First-principles data

With LDA, we obtain for indium at the germanium position (site 1 of 3) in La₂Cu₃GaGe₄ (P-4m2) (1 in every 16 substituted) a density of states within about 0.4 eV of the Fermi level of 0.268 states/eV per atom.
Calculations on zirconium(IV) selenide(100) (Pca2₁) (6.7 Å slab) with PBEsol yield a surface energy of 0.84 J/m2.
With r2SCAN, we obtain for lanarkite (Pb₂SO₅) a mean electron mass of 0.59 m_e.
Calculations on Sr₂CdO₃ (P-3m1) with HSE06 yield a calculated band gap of 3.64 eV.
Calculations on neutral zinc on the bismuth site (site 1 of 2) in ZnBi₂MnO₆ (R3) (30-atom host supercell) with PBEsol yield a net spin moment of the cell of 8 μB and a largest spin moment on one atom of 2.393 μB.
With r2SCAN, we obtain for ScZrRuAg (P4mm) a density of states within about 0.2 eV of the Fermi level of 0.781 states/eV per atom and a mean Fermi velocity of 3.553 10⁵ m/s.
With PBEsol, we obtain for Pd₂Au₂AgCu₂ (C2/m) a lowest optical phonon at the zone centre (negative if imaginary) of 76.78 cm⁻¹.
Calculations on a (11-20)-oriented slab of Ba₂Pt (ca. 9 Å thick, outermost platinum exchanged for copper) with HSE06 (remark: doubtful: this k-mesh is coarse for a metal) yield a work function of 2.42 eV.
With r2SCAN, we obtain for V₆Au(10-10) (R-3) (12.9 Å slab) a mean distance to the nearest neighbour of 2.453 Å, a distance between the film's outermost nuclei of 11.94 Å and a shortest distance between two atoms of 2.367 Å.
Calculations on nickel at the lithium position in beta-LiPb (dopant: Ni, 25%) with BLYP yield a density of states within about 0.4 eV of the Fermi level of 0.425 states/eV per atom.
Calculations on YMnVSi₂ (I-4m2) with PBEsol+DMFT yield a largest lasting moment of a d shell in the paramagnet of 1.216 μB, a largest instantaneous moment of a d shell of 2.296 μB and a mass enhancement of the quasiparticles of 2.332.
Calculations on carbon at the nitrogen position in RbVN₂ (Fd-3m) (1 in every 16 substituted) with PBEsol (remark: doubtful: the cell's symmetry or starting geometry may have kept it from a lower structure) yield a substitution energy of 3.41 eV.
Calculations on tin at the thallium position in PdTl₂Cl₆ (Fm-3m) (1 in every 8 substituted) with r2SCAN (remark: doubtful) yield a calculated widest gap near the Fermi level of 0.944 eV and a calculated gap between filled and empty levels of 0.000 eV.
Calculations on mercury at the gallium position in Sr₅Au₂Ga (Fmmm) (1 in every 4 substituted) with HSE06 yield a substitution energy of -0.45 eV.
Calculations on a sheet of SiTe (C2) (1 layer) with r2SCAN+rVV10 yield an ionization energy of 4.35 eV.
With PET-OMat-S+D3(BJ) (machine-learned potential), we obtain for a neutral yttrium vacancy in YInSe₃ (R3c) (30-atom supercell, elemental reference states) a defect formation energy of 6.01 eV.
Calculations on InAl₄As₃Sb₂ (Cm) with rVV10 yield a calculated smallest direct gap of 0.870 eV.
With HISS, we obtain for Mn substituting for Ta in NiTa2O6 (P42/mnm) (1 in 8) a calculated widest gap near the Fermi level of 2.369 eV, a calculated gap between filled and empty levels of 0.205 eV and a largest spin moment on one atom of 2.887 μB.
Calculations on Ca₂YAu₃(010) (Cmmm) (15.2 Å slab) with HSE06 (remark: doubtful: it includes the strain energy of another functional's geometry) yield a surface energy of 0.64 J/m2.
With PBEsol, we obtain for the (010) surface of La3RuSn (P21/m) (10.9 Å film) a mean distance to the nearest neighbour of 2.698 Å, a distance between the film's outermost nuclei of 10.48 Å and a shortest distance between two atoms of 2.340 Å.
Calculations on BNbO₄(110) (F-43m) (5.4 Å slab) with r2SCAN yield an electron affinity of 4.59 eV.
With r2SCAN, we obtain for the (311) surface of L12 FePd3 (Pm-3m) (5.8 Å film) a density of states within about 0.2 eV of the Fermi level of 0.761 states/eV per atom and a largest spin moment on one atom of 3.632 μB.
With PET-OMat-S (machine-learned potential), we obtain for Hf₅Bi₄(001) (I4/m) (7.6 Å slab) a surface energy of 1.13 J/m2.
Calculations on indium at the silver position (site 3 of 3) in Ag₃Cu₃Al (R3m) (1 in every 12 substituted) with HSE06 yield a density of states within about 0.4 eV of the Fermi level of 0.242 states/eV per atom.